First-principles data

Formula  Symmetry  System  Theory  Remark  Result  experiment
rhombohedral Co3Sn2  No. 166  Mössbauer signal from 119Sn nuclei  DFT-r2SCAN  -  average isomer shift relative to CaSnO3 or SnO2 1.75 mm/s  -
orthorhombic Co6Mn6Y  No. 71  -  r²SCAN + spin-orbit coupling  -  magnetocrystalline anisotropy energy per unit volume 0.18 MJ/m³; MCA energy 0.016 meV per magnetic atom; μ₀H_K 0.47 T; magnetic hardness parameter √(K/(μ₀M_s²)) 0.50  -
cubic O3Pu  No. 221  -  DFT-HSE06  -  computed E_gap 0.44 eV  -
tetragonal Cu4PtZn5  No. 123  -  DFT-r2SCAN  -  electric field gradient Vzz at Pt 8.03 ×10²¹ V/m²; Pt quadrupolar asymmetry parameter ηQ 0.00  -
R-3m Ge4As2Te7(0001) on Fm-3m PbS(111)  -  -  r²SCAN+rVV10  -  interface dipole 0.39 eV  -
hexagonal Au2In3Mg3Rh  No. 189  Mössbauer signal from 197Au nuclei  DFT-r2SCAN  -  Au Mössbauer ΔEQ 2.07 mm/s; electric field gradient Vzz at Au 19.5 ×10²¹ V/m²; Au quadrupolar asymmetry parameter ηQ 0.00  -
tetragonal Au2La3  No. 127  -  DFT-r2SCAN  -  electric field gradient Vzz at Au 23.7 ×10²¹ V/m²; Au quadrupolar asymmetry parameter ηQ 0.29; absolute value of eQV_zz/h at the gold nucleus 314 MHz; frequency of the uppermost Au NQR line 159 MHz  -
rhombohedral P2S3Se3Sn  No. 146  -  r²SCAN+rVV10  -  √⟨u_c²⟩ of S at 298 K 0.131 Å; u_rms of S perpendicular to c at 298 K 0.114 Å  -
tetragonal AuBr6CuK2  No. 139  -  r²SCAN+rVV10 shifted to the HSE06 gap  -  589 nm absorption coefficient due to k-conserving transitions 35 per μm  -
rock-salt EuSe  -  -  r²SCAN+U  -  Curie-Weiss temperature θCW 13 K  Curie-Weiss temperature = 9 K (NaCl type)
LaFeCuC  P4/nmm  -  r²SCAN + spin-orbit coupling  -  μ_orb of Fe (spins ∥ c) 0.016 μ_B  -
tetragonal AlAuZr2  No. 139  Mössbauer signal from 197Au nuclei  DFT-r2SCAN  -  Au Mössbauer ΔEQ -0.67 mm/s; electric field gradient Vzz at Au -6.35 ×10²¹ V/m²; Au quadrupolar asymmetry parameter ηQ 0.00  -
monoclinic ordered AgAlSe0.5S1.5  No. 5  neutral Va(Al) center, Al-rich regime  DFT-r2SCAN  ends as Ag on Al's site beside a vacancy of Ag  formation energy 5.50 eV  -
rhombohedral In6O12W  No. 148  Cr(In) center, in the growth regime where the defect forms most readily  r²SCAN with HSE06 band edges  -  formation energy (charge 0, Fermi level at VBM) 0.81 eV  -
monoclinic BiLa3O3  No. 12  -  GW (G0W0 from r²SCAN)  -  computed E_gap 1.34 eV  -
TiVAl  P63/mmc  -  r²SCAN + spin-orbit coupling  -  magnetocrystalline anisotropy energy per unit volume -0.063 MJ/m³; MCA energy -0.018 meV per magnetic atom  -
triclinic AgF6Ge  No. 2  -  DFT-r2SCAN  -  RMS atomic displacement (F, a axis, 298 K) 0.133 Å; F rms displacement from equilibrium along b, ⟨u_b²⟩^(1/2), at 298 K 0.139 Å; √⟨u_c²⟩ of F at 298 K 0.136 Å  -
tetragonal Au4Sr  No. 139  Mössbauer signal from 197Au nuclei  DFT-r2SCAN  -  Au Mössbauer ΔEQ -1.94 mm/s; electric field gradient Vzz at Au -18.2 ×10²¹ V/m²; Au quadrupolar asymmetry parameter ηQ 0.20  -
AlTaO4  I41md  Fe on Ta's site  r²SCAN with HSE06 band edges  -  (-2/-3) defect level below the bottom of the conduction band 0.12 eV  -
Cu2ZnSnSe4  I-42m  V on Sn's site  DFT-HSE06  -  (0/-1) defect level above the top of the valence band 0.12 eV; (0/-1) defect level below the bottom of the conduction band 0.49 eV  -
amorphous Ba0.6Ca0.4O/GaN  -  -  r²SCAN with hybrid band edges  a learned potential made the glass; this method failed a lab check: barrier for electrons  conduction band offset Ec(Ba0.6Ca0.4O1) − Ec(GaN) 1.625 eV  -
monoclinic Ba3Li4Sn8  No. 12  -  r²SCAN + spin-orbit coupling  The undoped crystal's own electrons and holes change the coefficient by 10 μV/K or more up to 10²⁰ per cm³ at 300 K, up to 10²¹ at 600 K and up to 10²¹ at 900 K, and the second set's often at heavier doping and lower temperature too. Those values, of which some even have their sign reversed, hang on the overlap, and on giving electrons and holes the same relaxation time. r2SCAN can close a real gap. HSE06 gives these bands no gap  intrinsic Seebeck coefficient along the second most conductive axis at 300 K -11 μV K⁻¹; intrinsic Seebeck coefficient along the second most conductive axis at 600 K -12 μV K⁻¹; intrinsic Seebeck coefficient along the second most conductive axis at 900 K -4 μV K⁻¹  -
orthorhombic Co5LaP2  No. 71  -  r²SCAN + spin-orbit coupling  -  orbital magnetic moment of lanthanum with spins along the b axis -0.012 μ_B; La orbital moment for magnetization along the a axis -0.011 μ_B  -
rhombohedral Au6BaZn12  No. 166  Mössbauer signal from 197Au nuclei  DFT-r2SCAN  -  Au Mössbauer ΔEQ -0.97 mm/s; electric field gradient Vzz at Au -8.27 ×10²¹ V/m²; Au quadrupolar asymmetry parameter ηQ 0.82  -